When Sr3FeMoO7 (I4mm) is calculated with r2SCAN meta-GGA, the net magnetization is 0.00 μ_B/atom.
When BiMn₂Cl (P4mm, No. 99) is calculated with rev-vdW-DF2, the net magnetization is 0.00 μ_B/atom.
We ran DFT (PBEsol) on NiFe₃B₄ (Imm2, No. 44) and found that its net magnetization is 0.42 μ_B/atom.
When Mn2AgZn (P4/mmm) is calculated with DFT (PBEsol), the net magnetization is 0.00 μ_B/atom.
When Mn2FeNi9 (P4/mmm) is calculated with DFT-LDA, the net magnetization is 1.17 μ_B/atom.
We ran DFT-LDA on ReMo₂WSe₈ (P-6m2, No. 187) and found that its net magnetization is 0.00 μ_B/atom.
When iron monosilicide (Fm-3m, No. 225) is calculated with LAK (remark: not the ground state), the net magnetization is 1.26 μ_B/atom. Experiment gives FeSi (phase not stated) a saturation moment per atom of 0.1 μB (5 K, disordered alloy, per Fe atom, magnetisation measurements).
When RuNbO₄ (Cmmm, No. 65) is calculated with r2SCAN+D3(BJ), the net magnetization is 0.20 μ_B/atom.
When rutile-type iron difluoride is calculated with PBE+D2, the net magnetization is 0.00 μ_B/atom. In the lab, FeF2 (amorphous) shows a saturation moment per atom of 1.3 μB (film, approximate; saturated at high field, below 21 K, magnetization).
When Ni₄PtPdFe₂ (Pmm2, No. 25) is calculated with optB88-vdW, the net magnetization is 1.15 μ_B/atom.
When Mg4VN4 (P-43m) (+2.4% biaxial strain in the (110) plane) is calculated with DFT-LDA, the net magnetization is 0.11 μ_B/atom.
When TlFe₃Te₃ (P6₃/m, No. 176) (-1% uniaxial deformation along [0001]) is calculated with DFT (PBEsol), the net magnetization is 0.87 μ_B/atom.
When a 2D slab of vanadium(IV) sulfide (both in-plane lattice constants changed by +1.2%) is calculated with DFT-LDA (remark: doubtful), the net magnetization is 0.00 μ_B/atom.
When SnCuF₆ (P-1, No. 2) is calculated with DFT (PBEsol), the net magnetization is 0.12 μ_B/atom.
When VMoO5 (P4/n) is calculated with r2SCAN meta-GGA, the net magnetization is 0.00 μ_B/atom.
We ran DFT (PBEsol) on Ti2Ta2Co5Ni (P4mm) (+2% uniaxial strain along [001], other dimensions held) and found that its net magnetization is 0.39 μ_B/atom.